{"compound": "ZrCu₂Na₂Te₄", "space_group": "C2/m", "method": "DFT-HSE06", "average DOS within approximately ±0.2 eV of the Fermi level [states/eV per atom]": 0.048}
{"compound": "ZnCs₃F₆", "space_group": "P1̄", "method": "DFT-HSE06", "remark": "doubtful: this method may have relaxed the cell to another structure than the given one", "average DOS within approximately ±0.2 eV of the Fermi level [states/eV per atom]": 0.555}
{"compound": "CuNb₃", "space_group": "Cmmm", "system": "lattice parameters set to Nb₃Pd values", "method": "DFT-HSE06", "average DOS within approximately ±0.2 eV of the Fermi level [states/eV per atom]": 0.699, "average electron speed at the Fermi level [10⁵ m/s]": 4.646}
{"compound": "InPdSr", "space_group": "C2/m", "method": "r²SCAN+SOC", "average DOS within approximately ±0.2 eV of the Fermi level [states/eV per atom]": 0.582}
{"compound": "ordered HgS₀.₈Se₀.₂", "space_group": "I4/mmm", "method": "AM05", "average DOS within approximately ±0.2 eV of the Fermi level [states/eV per atom]": 0.449}
{"compound": "Al₃GaN₃As", "space_group": "Pm", "system": "-0.8% uniaxial deformation along [100]", "method": "DFT (LDA)", "average DOS within approximately ±0.2 eV of the Fermi level [states/eV per atom]": 0.073, "energy relative to the unstrained structure [meV atom⁻¹]": 0.669, "tension-positive uniaxial stress [GPa]": -1.936}
{"compound": "PtAuAg2", "space_group": "R3m", "method": "SOGGA", "average DOS within approximately ±0.2 eV of the Fermi level [states/eV per atom]": 0.346, "average electron speed at the Fermi level [10⁵ m/s]": 9.293}
{"compound": "WVS₂Se₂", "space_group": "Cm", "system": "lattice parameters set to MoWS₂Se₂ values", "method": "DFT-HSE06", "average DOS within approximately ±0.2 eV of the Fermi level [states/eV per atom]": 0.340}
{"compound": "Pd₂LaSi", "space_group": "R3̄m", "system": "lattice parameters set to LaPd₂Ga values", "method": "TM", "average DOS within approximately ±0.2 eV of the Fermi level [states/eV per atom]": 0.626, "average electron speed at the Fermi level [10⁵ m/s]": 4.871}
{"compound": "GeSi₆C", "space_group": "P3m1", "system": "(0001) plane strained biaxially by +0.5%", "method": "r²SCAN+rVV10", "average DOS within approximately ±0.2 eV of the Fermi level [states/eV per atom]": 0.068}
{"compound": "AuNi₄Ti", "space_group": "F4̄3m", "method": "DFT-HSE06", "average DOS within approximately ±0.2 eV of the Fermi level [states/eV per atom]": 0.424}
{"compound": "CuY₂Mg", "space_group": "P4/mmm", "method": "DFT-HSE06", "average DOS within approximately ±0.2 eV of the Fermi level [states/eV per atom]": 0.546, "average electron speed at the Fermi level [10⁵ m/s]": 4.730, "polycrystalline shear modulus in the Voigt-Reuss-Hill approximation [GPa]": 29.62, "modulus of elasticity (Hill average) [GPa]": 74.45, "c11 [GPa]": 93.34, "c12 [GPa]": 30.30}
{"compound": "In₂GaSb₃", "space_group": "P3m1", "method": "DFT (LDA)", "average DOS within approximately ±0.2 eV of the Fermi level [states/eV per atom]": 0.041}
{"compound": "SnAgCuY₂", "space_group": "Amm2", "system": "at 2 gigapascals", "method": "DFT-r2SCAN", "average DOS within approximately ±0.2 eV of the Fermi level [states/eV per atom]": 0.670}
{"compound": "BaAg2Sn2", "space_group": "I4/mmm", "system": "-0.75% biaxial strain in the (100) plane", "method": "DFT-r2SCAN", "average DOS within approximately ±0.2 eV of the Fermi level [states/eV per atom]": 0.357, "energy relative to the unstrained structure [meV atom⁻¹]": 1.098, "average in-plane stress (tensile positive) [GPa]": -0.876}
{"compound": "TaMo2", "space_group": "Cmcm", "system": "on the lattice of WMo2", "method": "DFT-HSE06", "average DOS within approximately ±0.2 eV of the Fermi level [states/eV per atom]": 0.412}